Computed values

[r2SCAN+U] rhombohedral MnZrO3 [R-3, #148], temperature: 300: four-phonon contribution to the total scattering rate of heat-carrying phonons at room temperature (BTE, r2SCAN+U) = 8.4 %, thermal-conductivity-weighted median phonon mean free path Λ50 at room temperature (Boltzmann transport, r2SCAN with Hubbard U) = 53.5 nm, gain in phonon thermal conductivity at room temperature with a single isotope per element (r2SCAN with a Hubbard U) = 0.46 %
[r2SCAN+U+rVV10] MnHfCl6 [P-31c]: four-phonon contribution to the total scattering rate of heat-carrying phonons at room temperature (BTE, r2SCAN+U) = 13.0 %, thermal-conductivity-weighted median phonon mean free path Λ50 at room temperature (Boltzmann transport, r2SCAN with Hubbard U) = 18.0 nm